Calculations on AuO [C2/c] with r2SCAN meta-GGA yield a mean atomic volume of 16.0 Å^3/atom.
Calculations on the (100) surface of Li2BaGeO4 [I-42m] (10.8 Å film) with DFT (PBEsol) yield a calculated E_g of 3.10 eV.
With r2SCAN meta-GGA, we obtain for a neutral sulfur vacancy (V_S) in cubic lithium sulfide (S-rich case, periodic cell with 48 atoms) a defect formation energy of 5.32 eV.
With DFT (PBEsol), we obtain for V2Ta3Nb2C7 [R3m] a c33 of 554.1 GPa, a c44 of 252.2 GPa and a Poisson's ratio ν_H in the Hill approximation of 0.228.
With r2SCAN meta-GGA, we obtain for Sc4P2SeS [No. 15] a density of states N(E) averaged over approximately E_F ± 0.4 eV of 0.367 states/eV per atom and a ΔE_mix vs. Pmmn Sc2PSe and Pmmn Sc2PS of 2.991 meV/atom.
Calculations on yttrium on the hafnium site (Y_Hf) (6-fold site) in Ni4Hf3Si4 [No. 71] (on 1 of 9 sublattice sites) with HSE06 hybrid DFT yield an energy of substitution of 0.02 eV.
Calculations on AlGaPAs [No. 156] with r2SCAN meta-GGA yield a cell parameter a of 3.927 Å and a lattice parameter c of 6.462 Å.
Calculations on a (0 1 0) slab of ZnCd2MgO4 [No. 12] (film 6.3 angstroms in thickness) with MACE-MPA-0 (machine-learned potential) yield a surface energy per unit area of 1.16 J m⁻².
With r2SCAN+SOC, we obtain for a freestanding sheet of TaHfS2Se2 [No. 8] (layer number N = 1) a density of states N(E) averaged over approximately E_F ± 0.2 eV of 0.387 states/eV per atom.
Calculations on Ge substituting for Al (next to 8 Ni) in Ni3CuAl4 [Pmmm] (1 in 16) with r2SCAN-L yield a density of states N(E) averaged over approximately E_F ± 0.4 eV of 0.332 states/eV per atom.
Calculations on Pt7ZnSi2 [I4/mmm] with optB88-vdW yield a density of states N(E) averaged over approximately E_F ± 0.4 eV of 0.417 states/eV per atom.
With r2SCAN+rVV10, we obtain for Rh2CrSe4 [No. 2] a density of states N(E) averaged over approximately E_F ± 0.4 eV of 0.345 states/eV per atom and a largest atomic spin magnetic moment of 3.336 μ_B.